DFT results

r2SCAN+rVV10 run on δ-rubidium lead triiodide finished: volume = 42 Å³/atom
r2SCAN meta-GGA run on intermetallic V₃Ru₄Cu [R3̄m] finished: volume = 13 Å³/atom
r2SCAN meta-GGA run on zirconium indium gallium nitride (Zr₄InGaN₂) [P6̄m2] finished: volume = 17 Å³/atom
r2SCAN meta-GGA run on sodium europium oxide (NaEu₂O₃) [Immm] finished: volume = 15 Å³/atom
r2SCAN meta-GGA run on gadolinium manganese carbide (Gd₃Mn₂C₆) [P6₃/m] finished: volume = 13 Å³/atom
r2SCAN meta-GGA run on intermetallic ScNi₅Al₂ [I4/mmm] finished: volume = 12 Å³/atom
r2SCAN meta-GGA run on Ca3FeN3 [Cmcm] finished: volume = 15 Å³/atom
r2SCAN meta-GGA run on intermetallic Ba₂SrMg [P4/mmm] finished: volume = 53 Å³/atom
r2SCAN meta-GGA run on calcium tungsten oxide (Ca₂WO₅) [P2₁/c] finished: volume = 13 Å³/atom
r2SCAN meta-GGA run on intermetallic Mg₃TiIr₄ [P4/mmm] finished: volume = 15 Å³/atom
r2SCAN+rVV10 run on AgAsSe [Pnma] finished: volume = 25 Å³/atom
r2SCAN+rVV10 run on ZnIn2Bi [P4/mmm] finished: volume = 24 Å³/atom
r2SCAN+rVV10 run on YSn3Se6 [P21/m] finished: volume = 26 Å³/atom
r2SCAN meta-GGA run on orthorhombic lutetium molybdate finished: volume = 20 Å³/atom
r2SCAN+U run on Sr4Cu6F19 [I23] finished: volume = 13 Å³/atom
r2SCAN+rVV10 run on Sr3TeSe2 [Immm] finished: volume = 33 Å³/atom
r2SCAN+rVV10 run on Rb₄HI₂Cl [P2/m] finished: volume = 40 Å³/atom
r2SCAN meta-GGA run on scandium manganese boride (ScMn₄B₄) [P4₂/n] finished: volume = 10 Å³/atom
r2SCAN meta-GGA run on intermetallic Hf₂CoNi₆ [C2/m] finished: volume = 12 Å³/atom
r2SCAN meta-GGA run on intermetallic Mg₆ZnIn₂ [P6̄2m] finished: volume = 21 Å³/atom
r2SCAN+rVV10 run on C₁₄H₁₃Ag₂NO₅P₂ [P1̄] finished: volume = 11 Å³/atom
r2SCAN+rVV10 run on BaZrSe3 [C2221] finished: volume = 28 Å³/atom
r2SCAN meta-GGA run on intermetallic ZrRuPdIn [F4̄3m] finished: volume = 17 Å³/atom
r2SCAN+rVV10 run on gold tin fluoride (AuSnF₆) [P1̄] finished: volume = 14 Å³/atom